Computed values

Formula; Symmetry; Case; Method; Result
K2W2O7 (potassium ditungstate); P21/c; (010) face, 6.9 Å slab; HSE06; γ_surf 0.18 J m⁻²
A15 Mo3Ir; -; lead replacing iridium (Pb_{Ir}), 12.5% Pb-doped; PBEsol; electronic DOS in a window of about ±0.4 eV centered on the Fermi energy 1.011 states/eV per atom